formula & symmetry & functional & net magnetic moment μ [Bohr magnetons per atom] \\
\hline
Ta3BeB5 & R32 & DFT-r2SCAN & 0.0 \\
tetragonal Lu$_{2}$MgHfN$_{4}$ & I4/mmm & DFT-r2SCAN & 0.0 \\